DFT results

* Ga4SnSb2Te in #121: r2SCAN+rVV10 rigidity modulus 30 GPa, elastic modulus 76 GPa
* ThCr2Si2-type LaCo2Si2: r2SCAN rigidity modulus 75 GPa, elastic modulus 184 GPa
* BiGaTe2 in #166: r2SCAN+rVV10 rigidity modulus 32 GPa, elastic modulus 75 GPa
* Sr3WN4 in #31: r2SCAN rigidity modulus 17 GPa, elastic modulus 49 GPa
* YAlSi in #63: r2SCAN rigidity modulus 69 GPa, elastic modulus 166 GPa
* CaIrAl4Si2 in #123: r2SCAN rigidity modulus 59 GPa, elastic modulus 148 GPa
* AgCuIn2Te2S2 in #5: r2SCAN+rVV10 rigidity modulus 17 GPa, elastic modulus 48 GPa
* OsAl15Bi8As8 in #5: r2SCAN+rVV10 rigidity modulus 26 GPa, elastic modulus 69 GPa
* Y2GaSi in #38: r2SCAN rigidity modulus 62 GPa, elastic modulus 149 GPa
* Cu3Au-type PtCu3: r2SCAN rigidity modulus 62 GPa, elastic modulus 167 GPa
* Sc2TiN3 in I4/mmm: r2SCAN rigidity modulus 184 GPa, elastic modulus 437 GPa
* SmBN2 in #167: r2SCAN rigidity modulus 77 GPa, elastic modulus 200 GPa
* Ti3InO in Cmcm: r2SCAN+rVV10 rigidity modulus 67 GPa, elastic modulus 174 GPa
* Ca3AgAl3Ge2 in #189: r2SCAN+rVV10 rigidity modulus 54 GPa, elastic modulus 127 GPa
* BaZn(CO3)2 in #146: r2SCAN rigidity modulus 27 GPa, elastic modulus 73 GPa
* stillwellite-type BaBAsO5: r2SCAN rigidity modulus 44 GPa, elastic modulus 113 GPa
* AlTi3N4 in #221: r2SCAN rigidity modulus 200 GPa, elastic modulus 487 GPa
* LaPd2Zn in #62: r2SCAN rigidity modulus 25 GPa, elastic modulus 70 GPa
* BiSc6Se5 in #12: r2SCAN rigidity modulus 44 GPa, elastic modulus 111 GPa
* Pb2VO2(SeO3)2Cl in #4: r2SCAN rigidity modulus 25 GPa, elastic modulus 61 GPa
* ZrCu2Si2 in I4/mmm: r2SCAN rigidity modulus 77 GPa, elastic modulus 198 GPa
* Ba2GdMoO6 in C2/m: r2SCAN+U rigidity modulus 65 GPa, elastic modulus 168 GPa
* YTa3O9 in #4: r2SCAN rigidity modulus 89 GPa, elastic modulus 223 GPa
* Sc3RhO6 in #148: r2SCAN rigidity modulus 73 GPa, elastic modulus 193 GPa